DFT results

Calculations on the GaSb0.9375As0.0625/InSb0.25As0.75 heterojunction on GaSb(001) with HSE06 + SOC yield a CBO (second layer − the first layer) of -0.725 eV, a VBO (first layer − the second layer) of 0.284 eV, a computed energy gap of the first layer of 0.500 eV and a computed energy gap of the second layer of 0.059 eV.
With r2SCAN+rVV10 with HSE06 band edges, we obtain for orthorhombic Pd3Te2(010) on cubic barium stannate (110) (remark: this method failed a lab check: a barrier's change between two metals on one substrate) a Schottky barrier height for electrons of -0.05 eV and a Schottky barrier height for holes of 2.64 eV.
Calculations on cubic TmTl(100) on tetragonal actinium oxybromide (001) with r2SCAN+rVV10 with HSE06 band edges (remark: this method failed a lab check: a barrier's change between two metals on one substrate; 4f levels left out) yield a Schottky barrier height for electrons of 0.62 eV and a Schottky barrier height for holes of 4.57 eV.
Calculations on the lanthanum aluminate/silver antimonate heterojunction on LaAlO3(001) with a dielectric-dependent hybrid + SOC (remark: this method failed a lab check: barrier for electrons) yield a CBO (second layer − the first layer) of -3.715 eV.
Calculations on lanthanum indate (001) covered by gold(111) with r2SCAN+rVV10 with HSE06 band edges yield a Schottky barrier height for electrons of 2.29 eV.
Calculations on BeCu on F-terminated diamond(001) with r2SCAN yield an interfacial energy γ of -2.39 J m⁻².
With r2SCAN+rVV10, we obtain for rhombohedral molybdenum diboride (10-14)/orthorhombic nickel monoboride (110) a work of interfacial separation of 4.12 J m⁻², a shortest nearest-neighbour distance across the interface of 1.75 Å and a Φ(film) − Φ(substrate) of 0.04 eV.
With r2SCAN+rVV10, we obtain for orthorhombic Cr3C(001)/orthorhombic AlInN2(010) [wurtzite (10-10)] (remark: this method failed a lab check: work of separation) a work of interfacial separation of 4.20 J m⁻².